Relaxed structures from a DFT study of Ge on Si's site near the interface of SiO2 on Si0.5Ge0.5(001) strained to Si

They can include metastable forms and reference structures, such as a clean host or a free molecule. Learned potentials proposed many of the starting structures, and made any amorphous part.

A periodic cell (Ge89H12O138Si177), relaxed in HSE06:
416
Lattice="10.8886 10.8886 0 -10.8886 10.8886 0 0.5626 0.159 30.5215" pbc="T T T"
O -8.02 8.162 0.148
O 2.866 8.16 0.147
O -2.513 2.669 0.276
O -2.513 13.559 0.273
Si 1.702 7.079 0.595
Si -6.937 9.314 0.625
Si 3.937 9.32 0.634
Si -6.484 15.042 0.629
Si 4.42 15.051 0.633
Si 1.703 17.971 0.597
Si -1.738 9.109 0.747
Si -9.563 12.112 0.714
Si 1.326 12.109 0.701
Si -1.74 19.992 0.75
Si -3.374 7.343 0.775
Si -3.599 12.423 0.77
Si 7.291 12.423 0.777
Si -3.377 18.227 0.778
Si -1.441 3.781 0.854
Si -1.442 14.668 0.859
Si 2.819 5.404 1.88
Ge -5.26 8.218 1.946
Ge 5.625 8.223 1.944
Si 2.822 16.292 1.878
Si -2.573 5.492 2.017
Ge 0.137 8.225 1.967
Si -8.069 10.865 2.008
Si 2.805 10.865 2.016
Ge -5.176 13.673 2.046
Si -2.575 16.378 2.021
Ge 0.138 19.113 1.971
Si -2.597 10.818 2.125
Si 8.296 10.817 2.128
Ge 5.715 13.674 2.051
Ge 0.124 2.633 2.174
Ge 0.117 13.507 2.172
Ge -6.676 6.769 3.32
Ge 4.212 6.771 3.319
Si 1.547 4.082 3.392
Ge -1.173 6.793 3.438
Si -9.392 9.544 3.43
Si 1.489 9.54 3.434
Ge -6.675 12.274 3.367
Ge 4.211 12.274 3.364
Si 1.546 14.962 3.383
Ge -1.172 17.678 3.442
Si -3.874 4.15 3.472
Si -4.003 9.547 3.48
Si 6.885 9.548 3.48
Si -3.878 15.036 3.474
Ge -1.26 12.155 3.567
Ge 9.636 12.159 3.563
Ge 0.181 5.392 4.846
Si -8.012 8.172 4.755
Si -2.585 8.19 4.803
Si 2.872 8.172 4.755
Si 2.883 13.65 4.798
Si -8.005 13.651 4.801
Ge -5.33 16.32 4.835
Ge 0.183 16.272 4.845
Ge 5.562 16.32 4.836
Si -2.586 19.078 4.803
Si -2.57 2.762 4.854
Ge 0.148 10.801 4.931
Ge -5.351 10.893 4.866
Ge 5.535 10.894 4.863
Si -2.574 13.648 4.86
Ge 0.157 21.695 4.93
Si -1.227 4.071 6.245
Ge -3.912 6.815 6.232
Ge 1.569 6.805 6.221
Si -6.73 9.513 6.216
Si 4.154 9.515 6.213
Ge -9.338 12.265 6.241
Ge 1.549 12.259 6.231
Ge 6.963 12.274 6.244
Si -6.698 14.976 6.238
Si -1.224 14.954 6.25
Si 4.194 14.974 6.234
Ge -3.915 17.704 6.231
Ge 1.573 17.689 6.217
Si -1.279 9.485 6.275
Ge -3.926 12.27 6.253
Si -1.277 20.378 6.268
Si -2.578 5.401 7.626
Ge -5.316 8.209 7.634
Ge 0.142 8.16 7.639
Ge 5.564 8.212 7.629
Si -8.038 10.845 7.639
Si 2.845 10.846 7.635
Si 8.291 10.864 7.646
Ge 5.583 13.657 7.649
Si -2.581 16.288 7.623
Ge 0.143 19.05 7.629
Ge 0.143 2.749 7.662
Si 2.869 5.419 7.654
Si -2.597 10.858 7.655
Ge 0.151 13.624 7.662
Ge -5.311 13.655 7.65
Si 2.876 16.304 7.651
Ge -1.241 6.765 9.041
Si 1.509 9.516 9.039
Si 6.942 9.545 9.042
Ge -6.704 12.245 9.025
Ge 4.184 12.247 9.014
Si -3.907 14.971 9.048
Si 1.546 14.959 9.046
Ge -1.241 17.656 9.029
Si 1.509 20.401 9.035
Si 1.53 4.085 9.053
Ge 4.192 6.817 9.066
Si -3.94 9.537 9.056
Ge -1.259 12.237 9.072
Ge 9.623 12.247 9.066
Si 6.988 14.971 9.051
Ge 4.203 17.697 9.067
Si 2.86 2.739 10.434
Si -2.595 8.161 10.406
Si 8.288 8.17 10.385
Ge 5.554 10.89 10.449
Si 2.884 13.628 10.443
Ge 0.149 16.269 10.444
Ge 0.148 5.397 10.477
Si 2.835 8.208 10.469
Ge 0.138 10.832 10.469
Ge -5.327 10.886 10.459
Si -2.6 13.635 10.477
Si 8.289 13.639 10.488
Ge -5.288 16.303 10.453
Ge 5.614 16.3 10.464
Si 2.839 19.087 10.459
Ge 0.138 21.733 10.451
Si 4.187 4.079 11.826
Si -1.292 9.479 11.818
Si 9.59 9.497 11.785
Si -6.737 9.572 11.847
Ge -9.335 12.231 11.849
Ge 1.566 12.23 11.842
Ge -3.893 17.7 11.849
Si -1.234 4.065 11.884
Ge -3.885 6.801 11.876
Ge 1.524 6.803 11.896
Si 4.159 9.576 11.852
Ge -3.97 12.28 11.902
Ge 6.902 12.281 11.899
Si -1.239 14.961 11.862
Si 4.225 14.954 11.852
Ge 1.537 17.648 11.859
Ge -5.329 8.235 13.185
Ge 5.571 8.237 13.185
Si -2.643 10.79 13.199
Si 8.228 10.792 13.179
Ge 0.176 13.612 13.225
Ge 0.059 19.028 13.176
Ge 0.171 2.714 13.257
Si -2.55 5.405 13.295
Si 2.909 5.405 13.26
Ge 0.059 8.165 13.274
Si -8.035 10.879 13.325
Si 2.866 10.89 13.329
Ge -5.393 13.68 13.329
Si -2.562 16.305 13.261
Si 2.923 16.275 13.259
Ge 5.532 13.678 13.391
Ge -1.229 12.131 14.508
Ge 9.609 12.124 14.511
Si 1.591 4.053 14.644
Ge 4.259 6.85 14.623
Si 1.467 9.511 14.625
Si 1.603 14.909 14.632
Ge 4.253 17.729 14.626
Si 1.451 20.324 14.553
Si -3.999 9.523 14.655
Si 6.915 9.514 14.656
Si -3.94 15.037 14.658
Si 7.012 15.017 14.741
Ge -1.26 17.695 14.705
Ge -1.268 6.773 14.777
Ge -6.74 12.282 14.824
Ge 4.146 12.268 14.857
Si -2.606 13.521 15.824
Si 0.047 21.595 15.874
Si 2.804 8.165 15.976
Si -0.016 10.702 15.963
Si 8.369 13.53 15.963
Ge 0.277 16.308 15.964
Si 2.796 19.051 15.973
Ge 0.241 5.364 16.073
Ge -5.129 5.651 16.119
Ge 5.816 5.71 16.111
Si -2.746 8.151 16.083
Si 8.249 8.213 16.085
Si 3.009 2.99 16.235
Ge -5.287 10.873 16.165
Ge 5.625 10.855 16.165
Si 2.924 13.809 16.287
O 1.079 0.861 16.595
Si -1.202 14.868 17.043
O 0.729 11.61 17.103
Si -0.81 3.592 17.231
Si -1.57 9.661 17.32
Si 4.237 4.602 17.363
Si 1.824 6.564 17.376
Si -6.925 9.604 17.362
Si 4.005 9.574 17.369
Si 9.427 9.729 17.367
Si 7.31 12.032 17.409
Si -3.587 12.059 17.38
Si 4.175 15.428 17.368
Si 1.812 17.454 17.372
Si 0.798 1.989 17.724
O 2.287 2.644 17.718
H -2.097 15.818 17.713
Ge -4.038 7.117 17.796
Ge 6.959 7.144 17.805
O 2.194 13.455 17.768
O 3.066 5.632 17.901
O -2.486 10.931 17.856
O 8.412 10.915 17.901
O 3.025 16.484 17.895
H -7.841 10.568 18.027
H 3.094 10.552 18.028
O -0.413 13.895 18.113
Si 0.767 12.798 18.168
H -1.238 3.991 18.582
O -0.941 8.925 18.648
O 4.987 14.826 18.643
O -5.835 14.899 18.64
O 1.079 7.199 18.672
O -4.066 12.926 18.671
O 6.781 12.874 18.701
O 1.082 18.073 18.682
O -0.917 19.811 18.687
Si -5.593 8.545 18.911
Si 5.357 8.539 18.918
O 0.319 1.217 19.06
O -3.353 4.44 19.393
O -1.319 6.38 19.405
Si -0.286 7.639 19.404
Si -4.557 14.281 19.405
Si 6.309 14.263 19.377
O -1.271 17.284 19.549
Si -0.248 18.544 19.456
Si -2.889 5.987 19.64
O -3.323 15.325 19.559
O -4.962 9.831 19.729
Si -2.851 16.883 19.708
O 5.934 9.844 19.75
O -6.178 7.544 20.074
O 4.78 7.519 20.07
Ge 0.177 12.162 20.395
Si 0.032 1.243 20.645
O 0.116 8.086 20.898
O -1.539 12.082 20.867
O -5.072 13.926 20.872
O 5.873 13.978 20.887
O 0.207 19.051 20.919
O 9.332 12.058 21.006
O 0.847 10.672 21.082
O 0.651 2.616 21.188
O -3.107 6.276 21.233
Si -5.194 10.393 21.238
Si 5.643 10.406 21.247
O 0.689 13.605 21.233
O -10.174 10.795 21.265
O -6.234 11.623 21.334
O 4.664 11.683 21.309
O -3.147 17.252 21.272
O -7.648 13.798 21.541
O 3.295 13.886 21.537
Si -6.281 7.674 21.689
Si 4.574 7.673 21.673
Si 0.104 9.43 21.805
O -3.784 10.91 21.783
Si -6.185 13.182 21.758
Si 4.739 13.237 21.759
O 1.614 4.954 21.91
O 7.051 10.867 21.863
Si 0.069 20.334 21.89
O 3.053 7.255 22.006
Si -2.223 11.188 22.03
O 1.659 15.913 21.952
Si 1.777 3.336 22.084
O -5.835 9.176 22.1
O 4.922 9.207 22.07
O 9.373 9.7 22.129
O -1.454 9.768 22.084
Si 8.605 11.123 22.124
Si 1.828 14.29 22.11
O 3.088 18.218 22.1
O -5.32 6.638 22.458
O 5.537 6.704 22.522
Si -3.824 6.086 22.679
Si -3.861 17.013 22.709
Si 2.343 6.063 22.832
Si 2.377 17.005 22.893
O -3.91 15.448 23.137
O -3.854 4.536 23.158
O 0.832 9.145 23.212
O -5.672 13.401 23.277
O 5.246 13.416 23.286
O 0.797 20.055 23.292
O -2.114 11.888 23.481
O 1.5 2.83 23.587
O 3.483 5.237 23.627
O 8.756 11.824 23.562
O 1.603 13.765 23.618
O 3.52 16.169 23.67
O 1.349 6.688 23.932
O -3.129 6.952 23.857
O -3.148 17.844 23.9
O 1.374 17.606 23.998
Si -4.672 14.378 24.095
Si 6.243 14.382 24.12
H 1.952 3.241 24.329
Si 0.695 8.084 24.414
H 2.062 14.177 24.352
Si 0.684 18.978 24.486
O -0.838 7.79 24.745
O -0.847 18.66 24.795
Si -2.741 12.107 24.943
O -3.649 13.446 24.92
Si 8.12 12.083 25.014
O 7.24 13.436 24.962
Si 3.939 5.105 25.158
Si -2.262 7.233 25.194
O -5.542 15.22 25.171
O 5.386 15.245 25.186
Si 3.976 16.018 25.196
Si -2.277 18.112 25.234
O -3.627 10.808 25.394
O 7.218 10.796 25.448
O 1.405 8.66 25.727
O 2.757 4.212 25.826
O 4.083 6.559 25.827
O 1.381 19.56 25.801
O 2.799 15.116 25.857
O 4.11 17.47 25.867
O -2.103 5.836 26.015
O 9.354 12.322 26.028
O -1.508 12.354 25.961
O -2.121 16.708 26.037
O -2.907 8.371 26.157
O 7.968 8.36 26.2
O 5.455 8.827 26.221
O -5.412 8.856 26.218
Si -3.961 9.578 26.402
Si 6.897 9.551 26.44
H -8.035 10.642 26.39
H 2.859 10.618 26.394
O 0.794 2.67 26.675
O 0.809 13.574 26.673
Si -6.296 7.693 26.937
Si 4.564 7.654 26.915
Si 2.164 9.438 26.919
Si -8.712 9.47 26.954
Si -0.703 2.233 27.148
Si 2.064 3.556 27.126
Si -0.694 13.12 27.115
Si 2.077 14.453 27.138
O -1.49 3.619 27.478
Si -1.873 5.2 27.485
O 3.258 8.385 27.534
O -1.489 14.493 27.482
Si -1.879 16.071 27.503
O -7.599 8.431 27.555
O -7.724 13.508 27.838
O -3.936 10.208 27.903
O 6.917 10.175 27.941
O 3.171 13.512 27.857
O -5.554 15.046 27.93
O 5.328 15.075 27.934
O 5.432 6.836 28.023
O 1.093 9.923 28.036
O 1.651 4.751 28.116
O -5.434 6.874 28.05
O 1.655 15.647 28.126
O 1.129 20.858 28.084
O -0.658 6.034 28.192
O -0.666 16.912 28.203
O -3.244 5.376 28.317
O -0.525 12.049 28.328
O -5.476 12.354 28.285
O 5.434 12.374 28.281
O -3.249 16.246 28.337
O 10.371 12.075 28.38
Si -6.285 13.725 28.531
Si 4.615 13.741 28.534
Si -4.832 16.344 28.6
Si 6.066 16.366 28.605
Si 0.148 10.755 29.048
Si -4.692 11.124 28.999
Si 6.18 11.132 29.015
Si 0.611 5.528 29.068
Si 11.035 10.767 29.087
Si 0.61 16.418 29.076
O 9.928 9.742 29.694
O -0.957 9.751 29.694
O 1.44 6.71 29.793
O -5.746 10.202 29.82
O 5.106 10.239 29.837
O 1.435 17.607 29.796
H -3.103 7.257 29.869
H -3.105 18.138 29.872
O -3.612 11.797 29.985
O 7.273 11.793 29.996
O 0.022 4.486 30.138
O -6.466 14.051 30.108
O 4.445 14.058 30.112
H 2.482 2.253 30.226
O 5.785 5.388 30.204
O 0.031 15.376 30.151
O 5.807 16.284 30.21
O 0.983 11.231 30.342
H 2.508 13.172 30.259
O -9.947 11.222 30.413
